Calculated properties

When a surface Co atom (bonded to 6 Si, and to Cl of the adsorbate; 0.6 Å below the adsorbate-free surface's top heavy atom) beside reacted PCl3 (split into P (on Co and Si), 2 × Cl (on Si) and Cl (on Co and Si)) on CoSi₂(111) without adsorbates, its outer trilayer consisting of one Co plane between two Si planes (0.91 nm⁻² coverage) is calculated with r²SCAN ΔSCF on r²SCAN+rVV10 geometries (remark: its lab check passed, but had no case like this; other products may be lower), the XPS chemical shift of Co 2p3/2 from the substrate component is -0.40 eV, the Co 2p3/2 initial-state shift vs. the substrate line is -0.21 eV and the ΔBE_final(Co 2p3/2) vs. substrate peak is -0.19 eV. We ran r²SCAN ΔSCF on r²SCAN+rVV10 geometries on a surface Co atom (bonded to 9 Co, and to Ru of the adsorbate; level with the adsorbate-free surface's top heavy atom; one of 3 alike) beside intact adsorbed RuCp2 on bare Co(0001) (coverage 1.19 per nm²) (remark: its lab check passed, but had no case like this; partly dissociated, with a bond stretched by over 18%; at best metastable, as a reacted form is lower; about the mean of a spin-split line) and found that its XPS chemical shift of Co 2p3/2 from the substrate component is 0.02 eV, its Co 2p3/2 initial-state shift vs. the substrate line is 0.06 eV and its ΔBE_final(Co 2p3/2) vs. substrate peak is -0.04 eV.